Calculated properties

hexagonal BaCaOS [P63mc, #186]
functional: DFT-PBEsol
B_0: 53 GPa